Simulation summary

LaMg$_4$Ag$_2$ (P4$_2$/mnm) was studied in r²SCAN, where its states at the Fermi level per eV per atom of its element (La 5d) equals 1.42, its states at the Fermi level per eV per atom of its element (La 4f) equals 0.091 and its states at the Fermi level per eV per atom of its element (Ag 4d) equals 0.030.

TiTaMo$_6$ (P4/mmm) was studied in r²SCAN, where its states at the Fermi level per eV per atom of its element (Ti 3d) equals 0.52, its states at the Fermi level per eV per atom of its element (Ta 5d) equals 0.29 and its states at the Fermi level per eV per atom of its element (Mo 4d) equals 0.47.

Within r²SCAN, Ra$_2$Am(BO$_3$)$_2$ (C2/m) is found to have a states at the Fermi level per eV per atom of its element (Ra 6d) of 0.007, a states at the Fermi level per eV per atom of its element (Am 6d) of 0.004, a states at the Fermi level per eV per atom of its element (Am 5f) of 0.60, a states at the Fermi level per eV per atom of its element (B 2p) of 0.001 and a states at the Fermi level per eV per atom of its element (O 2p) of 0.005.

Ba4GaBi8 (Pmm2) was studied in r2SCAN+rVV10, where its states at the Fermi level per eV per atom of its element (Ba 5d) equals 0.22, its states at the Fermi level per eV per atom of its element (Ga 4s) equals 0.15, its states at the Fermi level per eV per atom of its element (Ga 4p) equals 0.18, its states at the Fermi level per eV per atom of its element (Bi 6s) equals 0.028 and its states at the Fermi level per eV per atom of its element (Bi 6p) equals 0.42.

Within r²SCAN, La2Pd3ZnGe4 (P-4m2) is found to have a states at the Fermi level per eV per atom of its element (La 5d) of 0.47, a states at the Fermi level per eV per atom of its element (La 4f) of 0.092, a states at the Fermi level per eV per atom of its element (Pd 4d) of 0.22, a states at the Fermi level per eV per atom of its element (Zn 3d) of 0.011, a states at the Fermi level per eV per atom of its element (Ge 4s) of 0.048 and a states at the Fermi level per eV per atom of its element (Ge 4p) of 0.35.

Within r²SCAN, Nb$_5$Mo$_4$ (I4/mmm) is found to have a states at the Fermi level per eV per atom of its element (Nb 4d) of 0.58 and a states at the Fermi level per eV per atom of its element (Mo 4d) of 0.41.

Within r²SCAN, MnNiIrAl (F$\bar{4}$3m) is found to have a states at the Fermi level per eV per atom of its element (Mn 3d) of 0.12, a states at the Fermi level per eV per atom of its element (Ni 3d) of 0.24, a states at the Fermi level per eV per atom of its element (Ir 5d) of 0.27 and a states at the Fermi level per eV per atom of its element (Al 3p) of 0.15.

Within r²SCAN, Ca$_6$Cu$_2$Ag (Immm) is found to have a states at the Fermi level per eV per atom of its element (Ca 3d) of 0.65, a states at the Fermi level per eV per atom of its element (Cu 3d) of 0.053 and a states at the Fermi level per eV per atom of its element (Ag 4d) of 0.025.

Within r²SCAN, VFe$_4$Rh (Cmmm) is found to have a states at the Fermi level per eV per atom of its element (V 3d) of 0.62, a states at the Fermi level per eV per atom of its element (Fe 3d) of 0.51 and a states at the Fermi level per eV per atom of its element (Rh 4d) of 0.35.

AgGaSe$_2$ (Pmn2$_1$) was studied in r2SCAN+rVV10, where its states at the Fermi level per eV per atom of its element (Ag 4d) equals 0.020, its states at the Fermi level per eV per atom of its element (Ga 4s) equals 0.003, its states at the Fermi level per eV per atom of its element (Ga 4p) equals 0.003 and its states at the Fermi level per eV per atom of its element (Se 4p) equals 0.033.

Within r2SCAN+U, Sr$_4$LaCo$_5$O$_{15}$ (C2) is found to have a states at the Fermi level per eV per atom of its element (Sr 4d) of 0.002, a states at the Fermi level per eV per atom of its element (La 5d) of 0.003, a states at the Fermi level per eV per atom of its element (La 4f) of 0.004, a states at the Fermi level per eV per atom of its element (Co 3d) of 0.18 and a states at the Fermi level per eV per atom of its element (O 2p) of 0.15.

RbMgZnF$_6$ (Imma) was studied in r²SCAN, where its states at the Fermi level per eV per atom of its element (Zn 3d) equals 0.78 and its states at the Fermi level per eV per atom of its element (F 2p) equals 0.37.

Sc$_6$IrAg$_5$ (Cmmm) was studied in r²SCAN, where its states at the Fermi level per eV per atom of its element (Sc 3d) equals 0.85, its states at the Fermi level per eV per atom of its element (Ir 5d) equals 0.21 and its states at the Fermi level per eV per atom of its element (Ag 4d) equals 0.074.

Within r²SCAN, Cu$_4$Zn$_2$Ga$_3$ (C2/m) is found to have a states at the Fermi level per eV per atom of its element (Cu 3d) of 0.086, a states at the Fermi level per eV per atom of its element (Zn 3d) of 0.010, a states at the Fermi level per eV per atom of its element (Ga 4s) of 0.083 and a states at the Fermi level per eV per atom of its element (Ga 4p) of 0.35.

Within r2SCAN+rVV10, Rb$_6$Au$_2$OF (R$\bar{3}$m) is found to have a states at the Fermi level per eV per atom of its element (Au 5d) of 0.005, a states at the Fermi level per eV per atom of its element (O 2p) of 0.078 and a states at the Fermi level per eV per atom of its element (F 2p) of 0.018.

Sr$_2$PdAu$_3$Al$_4$ (P$\bar{4}$m2) was studied in r²SCAN, where its states at the Fermi level per eV per atom of its element (Sr 4d) equals 0.55, its states at the Fermi level per eV per atom of its element (Pd 4d) equals 0.20, its states at the Fermi level per eV per atom of its element (Au 5d) equals 0.094 and its states at the Fermi level per eV per atom of its element (Al 3p) equals 0.55.

Within r2SCAN+rVV10, NiGa$_2$Te$_4$ (P1) is found to have a states at the Fermi level per eV per atom of its element (Ni 3d) of 0.30, a states at the Fermi level per eV per atom of its element (Ga 4s) of 0.004, a states at the Fermi level per eV per atom of its element (Ga 4p) of 0.020, a states at the Fermi level per eV per atom of its element (Te 5s) of 0.003 and a states at the Fermi level per eV per atom of its element (Te 5p) of 0.075.

Within r²SCAN, Mg$_2$ZnGa$_8$ (P4/mmm) is found to have a states at the Fermi level per eV per atom of its element (Zn 3d) of 0.014, a states at the Fermi level per eV per atom of its element (Ga 4s) of 0.11 and a states at the Fermi level per eV per atom of its element (Ga 4p) of 0.28.

LaMg3Ga2 (C2/m) was studied in r²SCAN, where its states at the Fermi level per eV per atom of its element (La 5d) equals 0.73, its states at the Fermi level per eV per atom of its element (La 4f) equals 0.077, its states at the Fermi level per eV per atom of its element (Ga 4s) equals 0.017 and its states at the Fermi level per eV per atom of its element (Ga 4p) equals 0.38.

Within r²SCAN, Mo$_5$SiP$_2$ (Immm) is found to have a states at the Fermi level per eV per atom of its element (Mo 4d) of 0.83, a states at the Fermi level per eV per atom of its element (Si 3p) of 0.13 and a states at the Fermi level per eV per atom of its element (P 3p) of 0.066.

NiZn$_5$ (Amm2) was studied in r²SCAN, where its states at the Fermi level per eV per atom of its element (Ni 3d) equals 0.64 and its states at the Fermi level per eV per atom of its element (Zn 3d) equals 0.007.

YIr2Ga5 (Immm) was studied in r²SCAN, where its states at the Fermi level per eV per atom of its element (Y 4d) equals 0.40, its states at the Fermi level per eV per atom of its element (Ir 5d) equals 0.45, its states at the Fermi level per eV per atom of its element (Ga 4s) equals 0.035 and its states at the Fermi level per eV per atom of its element (Ga 4p) equals 0.28.

ScCu$_6$Al$_6$ (Immm) was studied in r²SCAN, where its states at the Fermi level per eV per atom of its element (Sc 3d) equals 0.66, its states at the Fermi level per eV per atom of its element (Cu 3d) equals 0.074 and its states at the Fermi level per eV per atom of its element (Al 3p) equals 0.23.

Within r²SCAN, SrAu$_2$Sn (Pnma) is found to have a states at the Fermi level per eV per atom of its element (Sr 4d) of 0.32, a states at the Fermi level per eV per atom of its element (Au 5d) of 0.060, a states at the Fermi level per eV per atom of its element (Sn 5s) of 0.052 and a states at the Fermi level per eV per atom of its element (Sn 5p) of 0.47.